Formula	Space group	System	Theory	Remark	Result
low-density a-InGaZnO₄ (5.24 g/cm³) with interstitial H	-	168-atom sample no. 2	r2SCAN + transition-state theory	a learned potential made the glass; the activation energy is too high, to judge by measurements	log10 of the defect's diffusivity in cm²/s (charge +1, at 100 °C) -15.6; log10 of the defect's diffusivity in cm²/s (charge +1, at 200 °C) -12.9; log10 of the defect's diffusivity in cm²/s (charge +1, at 300 °C) -11.1; log10 of the defect's diffusivity in cm²/s (charge +1, at 400 °C) -9.9
C	Fd-3m	Cr on C's site, neutral, 2 unpaired electrons, 1e20 defects/cm³	PBEsol (partly with r2SCAN force constants) + T-matrix and Boltzmann transport	the same calculation in r2SCAN missed its lab check; leaves out scattering by the defect's spin or reorientation; from a small supercell, whose images affect the defect strongly	mean phonon-defect scattering rate from the mass change alone (4 THz) 0.62 ns⁻¹; mean phonon-defect scattering rate from the mass change alone (6 THz) 4.5 ns⁻¹; mean phonon-defect scattering rate from the mass change alone (8 THz) 27 ns⁻¹; mean phonon-defect scattering rate from the mass change alone (12 THz) 330 ns⁻¹; mean phonon-defect scattering rate from the mass change alone (16 THz) 88 ns⁻¹; mean phonon-defect scattering rate from the mass change alone (24 THz) 75 ns⁻¹